Mo((CH3)3CN)2(N(CH3)2)2 adsorbed on Mo(110) precovered with 3.4 N(CH3)2 per nm², 1.75 nm² cell by optB88-vdW//rev-vdW-DF2 (remark: the same calculation in rev-vdW-DF2 missed its lab check on clean surfaces; it binds differently on the clean surface) -> change in adsorption energy from the clean surface (positive if weaker) 3.77 eV
H adatom on Ru(0001) at an initial EtCp coverage of 2.5 nm⁻², 1.59 nm² cell by RPBE//rev-vdW-DF2 (remark: the same calculation in rev-vdW-DF2 missed its lab check on clean surfaces; the clean surface's cell may differ in width) -> change in adsorption energy from the clean surface (positive if weaker) 0.15 eV
HCOO on Cp-precovered Rh(111) (1.9 Cp/nm²), 1.57 nm² cell by RPBE//rev-vdW-DF2 (remark: the same calculation in rev-vdW-DF2 missed its lab check on clean surfaces; the clean surface's cell may differ in width) -> change in adsorption energy from the clean surface (positive if weaker) -0.02 eV
HCl on Co/Si-terminated CoSi(100) in the presence of preadsorbed chlorine (8.5 × 10¹⁴ atoms/cm²), 1.17 nm² cell by rev-vdW-DF2 (remark: this method missed its lab check on clean surfaces; the surface itself rearranges; it binds differently on the clean surface) -> change in adsorption energy from the clean surface (positive if weaker) 0.25 eV
SiH3Cl on the Ni/Si-terminated (111) facet of NiSi after preadsorption of 1.9 Cp rings per nm², 1.54 nm² cell by optB88-vdW//rev-vdW-DF2 (remark: the same calculation in rev-vdW-DF2 missed its lab check on clean surfaces; an adsorbed state may be short-lived; the clean surface's cell may differ in width) -> change in adsorption energy from the clean surface (positive if weaker) -0.09 eV
Al(Me-amd)(CH3) adsorbed on Al-terminated θ-CuAl2(001) precovered with 8.2 N per nm², 1.46 nm² cell, Me-amd: N,N'-dimethylacetamidinate by rev-vdW-DF2 (remark: this method missed its lab check on clean surfaces; the surface itself rearranges; the search may have missed a lower arrangement of the layer; may include a further rebuilding of the surface; it binds differently on the clean surface) -> change in adsorption energy from the clean surface (positive if weaker) -0.82 eV
atomic H adsorbed on Si-terminated, (111)-oriented C54-TiSi2 precovered with 15.4 × 10¹⁴ Si atoms/cm², 1.82 nm² cell by RPBE//rev-vdW-DF2 (remark: the same calculation in rev-vdW-DF2 missed its lab check on clean surfaces; the surface itself rearranges; the layer rearranges into a lower form than its reference; the layer is metastable; the clean surface's cell may differ in width) -> change in adsorption energy from the clean surface (positive if weaker) -0.17 eV
IrF6 on Ir(111) with 11.6 preadsorbed Al atoms per nm², 1.03 nm² cell by r2SCAN+rVV10//rev-vdW-DF2 (remark: the same calculation in rev-vdW-DF2 missed its lab check on clean surfaces; the surface itself rearranges; an adsorbed state may be short-lived; it may split as it lands; the search may have missed a lower arrangement of the layer; it binds differently on the clean surface) -> change in adsorption energy from the clean surface (positive if weaker) -4.56 eV
Si3H8 adsorbed on Si-terminated TaSi2(10-12) precovered with 6.5 I per nm², 1.53 nm² cell by rev-vdW-DF2 (remark: this method missed its lab check on clean surfaces; the surface itself rearranges; an adsorbed state may be short-lived; it may split as it lands; the search may have missed a lower arrangement of the layer; it binds differently on the clean surface) -> change in adsorption energy from the clean surface (positive if weaker) 0.68 eV
atomic Al adsorbed on Al/Ni-terminated NiAl(110) precovered with 12.2 Al per nm², 1.64 nm² cell by r2SCAN+rVV10//rev-vdW-DF2 (remark: the same calculation in rev-vdW-DF2 missed its lab check on clean surfaces; the surface itself rearranges; the clean surface's cell may differ in width) -> change in adsorption energy from the clean surface (positive if weaker) -0.76 eV